Relaxed structures from a DFT study of Al(N(CH3)2)3 adsorbed on Al/Ni-terminated NiAl(110) precovered with 3.0 CH2CHCH2 per nm²

They can include metastable forms and reference structures, such as a clean host or a free molecule. Learned potentials proposed many of the starting structures, and made any amorphous part.

A slab (Al57C21H43N3Ni56), relaxed in rev-vdW-DF2 with the first 56 atoms held:
180
Lattice="14.112 0 0 -4.704 11.6418 0 0 0 27.5" pbc="T T F"
Ni 0 0 6
Ni 7.056 0 6
Al 4.704 0.832 6
Al 11.76 0.832 6
Ni 2.352 1.663 6
Ni 9.408 1.663 6
Al 0 2.495 6
Al 7.056 2.495 6
Ni 4.704 3.326 6
Ni 11.76 3.326 6
Al 2.352 4.158 6
Al 9.408 4.158 6
Ni 0 4.989 6
Ni 7.056 4.989 6
Al -2.352 5.821 6
Al 4.704 5.821 6
Ni 2.352 6.652 6
Ni 9.408 6.652 6
Al 0 7.484 6
Al 7.056 7.484 6
Ni -2.352 8.316 6
Ni 4.704 8.316 6
Al 2.352 9.147 6
Al 9.408 9.147 6
Ni 0 9.979 6
Ni 7.056 9.979 6
Al -2.352 10.81 6
Al 4.704 10.81 6
Ni 3.528 0 8.037
Ni 10.584 0 8.037
Al 1.176 0.832 8.037
Al 8.232 0.832 8.037
Ni 5.88 1.663 8.037
Ni 12.936 1.663 8.037
Al 3.528 2.495 8.037
Al 10.584 2.495 8.037
Ni 1.176 3.326 8.037
Ni 8.232 3.326 8.037
Al -1.176 4.158 8.037
Al 5.88 4.158 8.037
Ni 3.528 4.989 8.037
Ni 10.584 4.989 8.037
Al 1.176 5.821 8.037
Al 8.232 5.821 8.037
Ni -1.176 6.652 8.037
Ni 5.88 6.652 8.037
Al 3.528 7.484 8.037
Al 10.584 7.484 8.037
Ni 1.176 8.316 8.037
Ni 8.232 8.316 8.037
Al -1.176 9.147 8.037
Al 5.88 9.147 8.037
Ni -3.528 9.979 8.037
Ni 3.528 9.979 8.037
Al 1.176 10.81 8.037
Al 8.232 10.81 8.037
Al 4.684 0.78 10.029
Al 11.766 0.857 10.001
Ni 2.351 1.64 10.044
Ni 4.71 3.314 10.021
Al -2.354 5.838 10.04
Ni 9.422 6.698 10.026
Al 7.06 7.505 10.012
Ni -2.373 8.315 10.008
Ni 4.708 8.319 10.026
Al 9.405 9.146 10.044
Ni 9.392 11.622 10.026
Ni 9.377 1.647 10.105
Al 0.017 2.498 10.093
Al 7.092 2.517 10.095
Ni 11.799 3.375 10.076
Al 2.357 4.155 10.097
Al 9.393 4.156 10.083
Ni -0.02 4.942 10.144
Ni 7.059 5.002 10.078
Al 4.68 5.796 10.067
Ni 2.329 6.62 10.081
Al -0.004 7.48 10.083
Al 2.337 9.13 10.091
Ni -0.013 9.934 10.109
Ni 7.092 10.007 10.056
Al -2.337 10.814 10.088
Al 4.704 10.792 10.084
Ni 2.398 11.641 10.117
Ni 10.689 0.046 11.908
Ni 5.836 1.635 11.889
Ni 12.886 1.613 11.944
Ni 10.592 5.083 11.944
Ni 5.918 6.692 11.929
Ni -3.605 9.941 11.947
Al 3.559 2.421 12.014
Ni -1.281 6.636 11.981
Al 3.581 7.459 12.009
Ni 8.224 8.361 11.991
Al 1.125 0.786 12.068
Al 10.599 2.534 12.056
Ni 1.266 3.251 12.108
Al 5.848 4.186 12.087
Al 1.097 5.869 12.084
Al 8.276 5.935 12.069
Al -1.294 9.099 12.097
Al 5.914 9.18 12.103
Ni 3.551 9.886 12.115
Al 1.152 10.831 12.053
Al 8.285 0.776 12.25
Ni 8.191 3.484 12.216
Ni 3.497 5.038 12.248
Ni 1.12 8.333 12.228
Ni -1.14 11.598 12.241
Al -1.196 4.129 12.492
Al 8.231 10.837 12.569
Al 10.543 7.508 12.711
C 1.797 3.184 14.076
C 7.328 3.668 14.146
C 2.282 4.556 14.123
C 1.912 9.416 14.116
C 3.364 9.546 14.114
C 8.351 1.35 14.241
C 8.467 2.819 14.208
C 3.638 4.941 14.288
C 1.204 8.194 14.278
H 1.354 10.346 14.317
C -1.114 11.59 14.3
H 2.537 2.459 14.446
H 6.368 3.187 14.379
H 1.513 5.306 14.361
H 5.936 6.735 14.429
Al 8.323 8.589 14.359
H 2.578 0.344 14.478
H 11.532 4.082 14.546
H 7.41 4.681 14.546
H 3.88 8.665 14.523
H 0.838 3.027 14.576
H 9.404 3.269 14.553
C -1.476 4.016 14.557
H 3.729 10.459 14.598
N 8.231 10.565 14.599
H 9.224 0.865 14.698
H 7.42 1.004 14.715
H 4.338 4.184 14.658
H 3.831 5.939 14.683
H 1.774 7.344 14.667
N 10.093 7.729 14.706
H 0.18 8.241 14.655
H -1.104 10.555 14.677
H 4.628 1.823 14.788
H 6.11 10.45 14.791
H -3.832 11.069 14.783
H 9.155 5.824 14.868
H -1.159 6.137 14.915
H -2.753 9.412 14.897
H 11.504 0.447 14.986
H -1.205 3.031 14.972
H -0.251 0.764 15.133
C 4.563 0.76 15.059
C 6.957 11.016 15.204
C 9.318 11.317 15.248
C -0.905 5.145 15.315
C 9.87 6.45 15.421
H 10.813 5.893 15.516
C 6.104 6.984 15.495
C -3.008 8.502 15.451
H -2.083 7.914 15.586
N 7.17 7.936 15.624
H 5.145 7.375 15.908
H 6.306 6.032 16.041
C 5.34 0.329 16.07
H 6.967 10.874 16.298
H 9.376 11.093 16.329
C -0.095 5.091 16.385
H 9.464 6.624 16.431
H 0.615 10.929 16.405
H -3.372 8.784 16.457
H 6.003 1.006 16.61
H 0.212 4.139 16.827
H 0.294 5.999 16.852
C 7.39 8.287 17.012
H 8.226 8.998 17.123
H 6.493 8.757 17.472
H 7.632 7.397 17.636

A slab (Al57C21H43N3Ni56), relaxed in rev-vdW-DF2 with the first 56 atoms held:
180
Lattice="14.112 0 0 -4.704 11.6418 0 0 0 27.5" pbc="T T F"
Ni 0 0 6
Ni 7.056 0 6
Al 4.704 0.832 6
Al 11.76 0.832 6
Ni 2.352 1.663 6
Ni 9.408 1.663 6
Al 0 2.495 6
Al 7.056 2.495 6
Ni 4.704 3.326 6
Ni 11.76 3.326 6
Al 2.352 4.158 6
Al 9.408 4.158 6
Ni 0 4.989 6
Ni 7.056 4.989 6
Al -2.352 5.821 6
Al 4.704 5.821 6
Ni 2.352 6.652 6
Ni 9.408 6.652 6
Al 0 7.484 6
Al 7.056 7.484 6
Ni -2.352 8.316 6
Ni 4.704 8.316 6
Al 2.352 9.147 6
Al 9.408 9.147 6
Ni 0 9.979 6
Ni 7.056 9.979 6
Al -2.352 10.81 6
Al 4.704 10.81 6
Ni 3.528 0 8.037
Ni 10.584 0 8.037
Al 1.176 0.832 8.037
Al 8.232 0.832 8.037
Ni 5.88 1.663 8.037
Ni 12.936 1.663 8.037
Al 3.528 2.495 8.037
Al 10.584 2.495 8.037
Ni 1.176 3.326 8.037
Ni 8.232 3.326 8.037
Al -1.176 4.158 8.037
Al 5.88 4.158 8.037
Ni 3.528 4.989 8.037
Ni 10.584 4.989 8.037
Al 1.176 5.821 8.037
Al 8.232 5.821 8.037
Ni -1.176 6.652 8.037
Ni 5.88 6.652 8.037
Al 3.528 7.484 8.037
Al 10.584 7.484 8.037
Ni 1.176 8.316 8.037
Ni 8.232 8.316 8.037
Al -1.176 9.147 8.037
Al 5.88 9.147 8.037
Ni -3.528 9.979 8.037
Ni 3.528 9.979 8.037
Al 1.176 10.81 8.037
Al 8.232 10.81 8.037
Al 4.662 0.8 10.027
Ni 11.773 3.364 10.048
Al 4.688 5.828 10.049
Al 11.746 5.832 10.022
Ni 9.43 6.699 10.038
Al 7.057 7.521 9.994
Ni -2.372 8.31 10.036
Ni 4.69 8.357 10.046
Al 9.409 9.166 10.04
Ni -0.012 9.951 10.045
Ni 7.087 0.014 10.071
Ni 14.088 0.003 10.095
Al 11.787 0.868 10.058
Ni 9.369 1.623 10.082
Ni 2.325 1.662 10.053
Al -0.017 2.494 10.096
Al 7.094 2.525 10.088
Ni 4.71 3.343 10.054
Al 2.361 4.167 10.085
Al 9.381 4.155 10.06
Ni -0.024 4.964 10.097
Ni 7.065 5.022 10.063
Al -0.005 7.483 10.09
Al 2.334 9.122 10.089
Ni 7.089 10.015 10.051
Al -2.333 10.826 10.094
Al 4.697 10.804 10.089
Ni 2.29 6.611 10.172
Ni 10.67 0.04 11.933
Ni 5.847 1.624 11.863
Ni 10.564 5.061 11.927
Ni 5.933 6.737 11.919
Ni -3.578 9.938 11.949
Al 3.563 2.441 12.04
Al 10.541 2.525 12.008
Ni 1.218 3.264 12.013
Ni -1.294 6.603 11.964
Al 3.589 7.451 12.03
Ni 8.224 8.354 11.963
Al 1.155 10.82 11.994
Al 1.204 0.758 12.115
Ni 12.939 1.637 12.104
Al 5.911 4.188 12.081
Al 8.263 5.951 12.063
Al -1.22 9.1 12.078
Al 5.911 9.196 12.092
Ni 3.493 9.95 12.126
Ni 8.207 3.517 12.209
Ni 3.661 4.992 12.169
Al 1.038 5.766 12.151
Ni 1.173 8.24 12.217
Al 8.266 0.776 12.278
Al -1.314 4.132 12.315
Ni -1.103 11.626 12.315
Al 10.566 7.505 12.564
Al 8.229 10.781 12.607
H 13.252 1.753 13.889
H 1.485 3.538 13.948
C 1.486 4.66 13.902
C 12.904 2.827 14.062
C 7.256 3.768 14.103
C 3.998 4.359 14.11
C 2.846 5.174 14.109
C 2.497 8.662 14.142
C 3.037 10.004 14.113
C 8.223 1.452 14.246
C 8.393 2.916 14.198
H 3.877 3.292 14.344
H 6.306 3.274 14.348
H 3.244 7.881 14.341
C 1.121 8.319 14.268
Al 8.435 8.392 14.326
C -0.757 11.465 14.338
H 5.738 6.992 14.427
H 7.341 4.785 14.504
H 2.329 10.764 14.468
H -0.345 3.278 14.567
H 9.317 3.358 14.574
H 4.889 4.798 14.562
H 0.732 5.034 14.614
H 2.925 6.161 14.568
N 10.246 7.627 14.595
H 0.453 9.099 14.642
H 4.003 10.12 14.617
N 8.248 10.366 14.626
H -1.217 10.492 14.555
H 0.313 11.395 14.591
H 7.256 1.17 14.691
H 10.948 2.081 14.674
H 0.882 7.327 14.662
H 9.038 0.928 14.77
H 9.442 5.663 14.792
H -2.728 9.397 14.773
H 6.143 10.072 14.779
H -3.868 11.031 14.842
C 11.753 2.759 14.984
H 11.206 5.774 14.993
H 2.237 0.975 15.098
H -1.83 7.903 15.145
C 3.327 0.867 15.172
C 10.25 6.281 15.207
C -2.807 8.412 15.249
H 11.41 0.047 15.277
C 6.95 10.614 15.295
C 9.294 11.069 15.391
H 13.73 0.488 15.542
C 6.019 7.139 15.489
N 7.391 7.562 15.591
H 5.301 7.874 15.93
C 3.982 1.673 16.027
H 5.847 6.181 16.028
H 5.069 1.615 16.146
C 11.63 3.393 16.16
H 10.115 6.339 16.3
H -3.009 8.55 16.327
H 6.976 10.275 16.345
H 9.439 10.619 16.391
H 12.408 4.066 16.533
H 3.456 2.409 16.637
H 10.745 3.265 16.786
C 7.797 7.651 16.982
H 8.82 8.049 17.078
H 7.778 6.66 17.484
H 7.131 8.318 17.574

A slab (Al57C21H43N3Ni56), relaxed in rev-vdW-DF2 with the first 56 atoms held:
180
Lattice="14.112 0 0 -4.704 11.6418 0 0 0 27.5" pbc="T T F"
Ni 0 0 6
Ni 7.056 0 6
Al 4.704 0.832 6
Al 11.76 0.832 6
Ni 2.352 1.663 6
Ni 9.408 1.663 6
Al 0 2.495 6
Al 7.056 2.495 6
Ni 4.704 3.326 6
Ni 11.76 3.326 6
Al 2.352 4.158 6
Al 9.408 4.158 6
Ni 0 4.989 6
Ni 7.056 4.989 6
Al -2.352 5.821 6
Al 4.704 5.821 6
Ni 2.352 6.652 6
Ni 9.408 6.652 6
Al 0 7.484 6
Al 7.056 7.484 6
Ni -2.352 8.316 6
Ni 4.704 8.316 6
Al 2.352 9.147 6
Al 9.408 9.147 6
Ni 0 9.979 6
Ni 7.056 9.979 6
Al -2.352 10.81 6
Al 4.704 10.81 6
Ni 3.528 0 8.037
Ni 10.584 0 8.037
Al 1.176 0.832 8.037
Al 8.232 0.832 8.037
Ni 5.88 1.663 8.037
Ni 12.936 1.663 8.037
Al 3.528 2.495 8.037
Al 10.584 2.495 8.037
Ni 1.176 3.326 8.037
Ni 8.232 3.326 8.037
Al -1.176 4.158 8.037
Al 5.88 4.158 8.037
Ni 3.528 4.989 8.037
Ni 10.584 4.989 8.037
Al 1.176 5.821 8.037
Al 8.232 5.821 8.037
Ni -1.176 6.652 8.037
Ni 5.88 6.652 8.037
Al 3.528 7.484 8.037
Al 10.584 7.484 8.037
Ni 1.176 8.316 8.037
Ni 8.232 8.316 8.037
Al -1.176 9.147 8.037
Al 5.88 9.147 8.037
Ni -3.528 9.979 8.037
Ni 3.528 9.979 8.037
Al 1.176 10.81 8.037
Al 8.232 10.81 8.037
Ni 7.058 0.006 10.041
Ni 2.369 1.647 10.007
Ni 4.684 3.316 10.037
Al -2.328 5.835 9.993
Al 4.687 5.819 10.023
Ni 2.351 6.678 10.024
Ni 9.403 6.657 10.031
Al 0.001 7.502 10.025
Ni 4.692 8.314 10.034
Ni -2.355 8.35 10.032
Ni -0.02 10.009 10.032
Al 11.756 0.827 10.114
Al 4.707 0.852 10.121
Al 0.017 2.512 10.096
Al 7.03 2.502 10.143
Ni 11.749 3.277 10.128
Al 9.384 4.13 10.105
Al 2.322 4.165 10.081
Ni 0.028 4.99 10.058
Ni 7.041 4.97 10.084
Al 7.076 7.481 10.076
Al 9.406 9.138 10.112
Al 2.366 9.166 10.076
Ni 7.056 9.966 10.05
Al -2.344 10.809 10.098
Al 4.682 10.805 10.083
Ni -4.689 11.632 10.056
Ni 9.439 1.666 10.198
Ni 10.663 5.067 11.89
Al 1.22 0.815 12.02
Al 3.432 2.587 12.039
Ni 3.509 5.061 11.974
Ni 5.808 6.636 11.963
Ni -1.152 6.691 11.965
Ni 1.126 8.347 11.969
Al 5.893 9.069 12.024
Al 1.139 10.806 12.03
Al 8.185 10.858 12.033
Al 8.131 0.89 12.058
Ni 13.072 1.643 12.134
Al 5.781 4.178 12.124
Al -1.188 4.261 12.06
Al 1.181 5.918 12.138
Al 8.215 5.857 12.09
Al 10.648 7.443 12.065
Al 3.5 7.502 12.143
Al -1.182 9.145 12.128
Ni 5.822 11.499 12.115
Ni 3.513 0.048 12.195
Ni 8.166 3.422 12.237
Ni 8.259 8.316 12.242
Ni -3.541 9.969 12.171
Ni 3.438 10.026 12.238
Al 10.661 2.461 12.28
Ni 1.135 3.442 12.283
Ni 5.725 1.682 12.368
C -0.575 1.649 14.12
C 8.173 4.335 14.144
C 5.633 10.906 14.069
C 3.833 0.134 14.204
C -0.065 3.018 14.182
C 8.806 3.066 14.234
C 8.995 9.495 14.19
C -3.699 9.773 14.2
C 4.17 10.857 14.151
C 5.165 0.734 14.29
C 10.269 2.887 14.268
C 1.297 3.371 14.338
C 8.41 8.198 14.291
C 3.422 9.658 14.259
H 8.369 0.149 14.435
C 5.402 2.128 14.377
H -0.807 3.806 14.385
H 8.814 5.199 14.374
H 6.082 9.961 14.426
H 8.327 10.355 14.361
H 0.153 0.917 14.507
H 7.16 4.448 14.541
H 3.958 8.739 14.529
H 5.99 0.06 14.56
H 10.797 0.1 14.614
H 12.571 1.507 14.62
H 8.204 2.236 14.615
H 4.548 2.776 14.604
H 10.8 3.806 14.557
H -3.079 8.962 14.604
H 2.389 9.696 14.615
H -3.419 10.741 14.628
H -0.92 10.761 14.619
H 3.049 0.761 14.653
H 1.988 2.595 14.684
H 1.534 4.371 14.705
H 9.072 7.405 14.658
H 7.394 8.129 14.681
H 6.331 2.466 14.838
H 10.575 2.055 14.919
H 5.536 6.758 15.17
H 1.258 7.251 15.218
H -0.001 8.492 15.177
H 3.527 5.352 15.462
C 0.571 7.825 15.859
C 5.401 7.102 16.22
H -0.162 7.116 16.299
H 5.808 8.122 16.298
C 3.45 5.735 16.502
N 4.004 7.073 16.611
H 2.39 5.722 16.796
H 6.025 6.444 16.861
N 1.29 8.572 16.871
H 8.886 0.297 16.97
Al 3.073 8.543 17.047
H 2.496 11.348 16.991
H -0.148 10.132 17.07
H 3.989 5.018 17.155
C 3.449 11.329 17.543
C 0.404 9.386 17.683
N 3.916 9.97 17.73
H 5.986 10.451 17.882
H -0.359 8.767 18.197
C 5.181 9.922 18.437
H 7.992 0.207 18.509
H 0.966 9.933 18.453
H 5.506 8.884 18.594
H 5.108 10.404 19.433

A slab (Al56C15H25Ni56), relaxed in rev-vdW-DF2 with the first 56 atoms held:
152
Lattice="14.112 0 0 -4.704 11.6418 0 0 0 27.5" pbc="T T F"
Ni 0 0 6
Ni 7.056 0 6
Al 4.704 0.832 6
Al 11.76 0.832 6
Ni 2.352 1.663 6
Ni 9.408 1.663 6
Al 0 2.495 6
Al 7.056 2.495 6
Ni 4.704 3.326 6
Ni 11.76 3.326 6
Al 2.352 4.158 6
Al 9.408 4.158 6
Ni 0 4.989 6
Ni 7.056 4.989 6
Al -2.352 5.821 6
Al 4.704 5.821 6
Ni 2.352 6.652 6
Ni 9.408 6.652 6
Al 0 7.484 6
Al 7.056 7.484 6
Ni -2.352 8.316 6
Ni 4.704 8.316 6
Al 2.352 9.147 6
Al 9.408 9.147 6
Ni 0 9.979 6
Ni 7.056 9.979 6
Al -2.352 10.81 6
Al 4.704 10.81 6
Ni 3.528 0 8.037
Ni 10.584 0 8.037
Al 1.176 0.832 8.037
Al 8.232 0.832 8.037
Ni 5.88 1.663 8.037
Ni 12.936 1.663 8.037
Al 3.528 2.495 8.037
Al 10.584 2.495 8.037
Ni 1.176 3.326 8.037
Ni 8.232 3.326 8.037
Al -1.176 4.158 8.037
Al 5.88 4.158 8.037
Ni 3.528 4.989 8.037
Ni 10.584 4.989 8.037
Al 1.176 5.821 8.037
Al 8.232 5.821 8.037
Ni -1.176 6.652 8.037
Ni 5.88 6.652 8.037
Al 3.528 7.484 8.037
Al 10.584 7.484 8.037
Ni 1.176 8.316 8.037
Ni 8.232 8.316 8.037
Al -1.176 9.147 8.037
Al 5.88 9.147 8.037
Ni -3.528 9.979 8.037
Ni 3.528 9.979 8.037
Al 1.176 10.81 8.037
Al 8.232 10.81 8.037
Al 4.678 0.788 10.044
Al 11.762 0.85 10.018
Ni 2.345 1.646 10.04
Ni 4.691 3.318 10.027
Al -2.34 5.831 10.041
Ni 2.34 6.622 10.049
Ni 9.42 6.671 10.009
Al 7.073 7.51 10.031
Ni -2.359 8.319 10.017
Ni 4.716 8.332 10.038
Ni 7.061 10.004 10.038
Ni 9.4 11.635 10.024
Ni 7.083 0.012 10.125
Ni 9.367 1.645 10.125
Al 0.014 2.498 10.101
Al 7.082 2.517 10.108
Ni 11.802 3.362 10.083
Al 9.397 4.144 10.076
Al 2.36 4.154 10.095
Ni -0.013 4.934 10.143
Ni 7.075 5.003 10.064
Al 4.696 5.795 10.061
Al 0.013 7.481 10.064
Al 2.35 9.15 10.092
Al 9.402 9.148 10.051
Ni -0.008 9.948 10.095
Al -2.343 10.809 10.083
Al 4.684 10.792 10.107
Ni 10.657 0.036 11.936
Ni 5.821 1.65 11.918
Ni 10.598 5.031 11.924
Ni 5.93 6.695 11.929
Ni 12.903 1.625 11.97
Al 3.551 2.396 12.043
Ni -1.203 6.631 11.961
Al 3.576 7.435 11.978
Ni 8.242 8.351 11.997
Ni -3.571 9.942 11.967
Al 1.126 0.805 12.1
Al 10.609 2.508 12.069
Ni 1.274 3.275 12.116
Al 5.862 4.175 12.072
Al 1.135 5.864 12.08
Al 8.263 5.92 12.118
Al -1.207 9.076 12.126
Al 5.915 9.161 12.144
Al 1.127 10.845 12.076
Ni 8.232 3.484 12.221
Ni 3.523 5.019 12.235
Al 10.583 7.485 12.205
Ni 1.216 8.318 12.163
Ni 3.534 9.896 12.209
Al 8.236 10.814 12.233
Ni -1.251 11.55 12.237
Al 8.249 0.804 12.263
Al -1.182 4.134 12.506
C 1.872 3.332 14.072
C 2.45 4.677 14.121
C 1.722 8.405 14.142
C 8.585 2.765 14.225
C 7.713 3.874 14.231
C 2.558 9.606 14.163
C 3.977 9.576 14.218
C 8.139 1.365 14.264
C 3.837 4.932 14.271
C -1.699 11.549 14.252
H 2.143 0.573 14.44
H 1.745 5.482 14.383
H 2.052 10.541 14.443
H 2.571 2.574 14.458
H 9.635 2.956 14.476
H 6.675 3.694 14.529
H 2.243 7.517 14.53
H 4.447 8.622 14.488
H 7.097 1.26 14.603
H 0.913 3.236 14.593
H 4.465 4.099 14.604
C -1.519 4.227 14.564
H 11.488 4.211 14.578
H 8.102 4.842 14.563
H 4.16 5.906 14.646
H 4.506 10.445 14.61
H -2.023 10.543 14.556
H 0.757 8.518 14.65
H -1.496 6.389 14.845
H 8.809 0.729 14.858
H 4.484 1.399 14.896
C 4.172 0.355 15.038
H -1.153 3.306 15.048
C -1.028 5.462 15.204
C 0.156 11.247 15.916
C -0.076 5.564 16.148
H -0.108 10.202 16.101
H 5.692 0.015 16.491
H 0.421 4.683 16.564
H 0.218 6.534 16.555
